ScTiIr2 [Cmmm, no. 65] (lattice parameters set to ScHfIr2 values) was studied in PBEsol+DMFT, where its maximum long-time d-shell magnetic moment in the paramagnetic phase equals 0.144 μ_B, its highest instantaneous on-site magnetic moment of the d electrons equals 1.560 μ_B and its quasiparticle mass enhancement equals 1.109. MgNi2AuN [P4/mmm, no. 123] was studied in PBEsol+DMFT, where its maximum long-time d-shell magnetic moment in the paramagnetic phase equals 0.125 μ_B, its highest instantaneous on-site magnetic moment of the d electrons equals 1.039 μ_B and its quasiparticle mass enhancement equals 1.497. TiGeTe [P4/nmm, no. 129] (lattice parameters set to HfGeTe values) was studied in PBEsol+DMFT, where its maximum long-time d-shell magnetic moment in the paramagnetic phase equals 0.087 μ_B, its highest instantaneous on-site magnetic moment of the d electrons equals 1.621 μ_B and its quasiparticle mass enhancement equals 1.142. Within PBEsol+DMFT, Ru2Si3 [P-3m1, no. 164] is found to have a maximum long-time d-shell magnetic moment in the paramagnetic phase of 0.057 μ_B, a highest instantaneous on-site magnetic moment of the d electrons of 1.396 μ_B and a quasiparticle mass enhancement of 1.085. CuPSe [Pmn2_1, no. 31] was studied in PBEsol+DMFT, where its maximum long-time d-shell magnetic moment in the paramagnetic phase equals 0.016 μ_B, its highest instantaneous on-site magnetic moment of the d electrons equals 0.483 μ_B and its quasiparticle mass enhancement equals 1.007. Within PBEsol+DMFT, Sn4TiS4Se6 [P3m1] (at 4 GPa) is found to have a maximum long-time d-shell magnetic moment in the paramagnetic phase of 0.051 μ_B and a highest instantaneous on-site magnetic moment of the d electrons of 1.439 μ_B. V5Ru3 [Cmmm, no. 65] was studied in PBEsol+DMFT, where its maximum long-time d-shell magnetic moment in the paramagnetic phase equals 0.190 μ_B, its highest instantaneous on-site magnetic moment of the d electrons equals 1.856 μ_B and its quasiparticle mass enhancement equals 1.255. MnCuF6 [R-3, no. 148] was studied in PBEsol+DMFT (remark: not the ground state), where its maximum long-time d-shell magnetic moment in the paramagnetic phase equals 2.960 μ_B and its highest instantaneous on-site magnetic moment of the d electrons equals 3.094 μ_B. HfNbP2 [R3m] was studied in PBEsol+DMFT, where its maximum long-time d-shell magnetic moment in the paramagnetic phase equals 0.091 μ_B, its highest instantaneous on-site magnetic moment of the d electrons equals 1.728 μ_B and its quasiparticle mass enhancement equals 1.047. Within PBEsol+DMFT, Ta4Nb3 [P6/mmm, no. 191] is found to have a maximum long-time d-shell magnetic moment in the paramagnetic phase of 0.058 μ_B, a highest instantaneous on-site magnetic moment of the d electrons of 1.720 μ_B and a quasiparticle mass enhancement of 1.029. FeVO4 [F222, no. 22] (lattice parameters set to FeNbO4 values) was studied in PBEsol+DMFT, where its maximum long-time d-shell magnetic moment in the paramagnetic phase equals 4.667 μ_B and its highest instantaneous on-site magnetic moment of the d electrons equals 4.700 μ_B. Within PBEsol+DMFT, MnTe [Cmc2_1, no. 36] (+2.4% biaxial strain parallel to (100), zero out-of-plane strain) is found to have a maximum long-time d-shell magnetic moment in the paramagnetic phase of 4.784 μ_B and a highest instantaneous on-site magnetic moment of the d electrons of 4.806 μ_B.